formula  symmetry  system  theory  result
InGaP₂  P4/mmm  -  optB88-vdW  DOS within ~0.4 eV of E_F 0.523 states/eV per atom; formation energy referenced to the Fm3̄m phases of InP and GaP 41.18 meV/atom
NiBiTe  Pmn2₁  Co atom occupying a Ni lattice site, 1 out of 8  optB86b-vdW  DOS within ~0.4 eV of E_F 0.553 states/eV per atom
CaPtAuAl₂  Fmm2  -  r²SCAN  DOS within ~0.4 eV of E_F 0.452 states/eV per atom; VRH shear modulus G 27.30 GPa; isotropic Young's modulus in the Voigt–Reuss–Hill (VRH) scheme 74.82 GPa; Poisson's ratio from the Hill-averaged bulk and shear moduli 0.370; polycrystalline P-wave velocity 4.004 km s⁻¹; transverse wave speed c_T in a polycrystalline solid 1.817 km s⁻¹
MgPtPdAg  Pmmm  neutral Ag-site vacancy, 32-atom host supercell  r²SCAN  DOS within ~0.4 eV of E_F 0.376 states/eV per atom